Calculated properties

compound, symmetry, case, functional, remark, result
Nb2RhCu3Al2, P3m1, -, LDA, doubtful: it includes the strain energy of another functional's geometry, formation energy -0.2 eV/atom
Sc4Pt2PdNi, R-3m, at 4 GPa, MACE-MPA-0 (machine-learned potential), -, volume 17 Å³/atom
La3In4Ge2, C2/m, -, PBEsol, without LO-TO splitting, highest zone-center phonon frequency 194 cm-1
Si9C7, R3m, at 0.5 GPa, r2SCAN+rVV10, -, theoretical band gap 0.0 eV
B2SbAs, Cm, -, HSE06, -, theoretical smallest direct gap 1.298 eV; hole mass (harmonic mean over directions) 0.283 m_e
ZrRhAl5, P4/mmm, -2.4% biaxial strain in the (100) plane, PBEsol, -, "density of states within about 0.2 eV of the Fermi level 0.327 states/eV per atom; energy relative to the unstrained cell 18.09 meV/atom; mean in-plane stress, positive in tension -7.335 GPa"
trigonal PbAs2O6, No. 162, at the lattice parameters of PbV2O6, HSE06, -, mean distance to the nearest neighbour 1.923 Å; mean distance from the As site to its 6 nearest neighbours 1.846 Å
tetragonal CsK2InBr4, No. 139, -, r2SCAN, -, volume 40 Å³/atom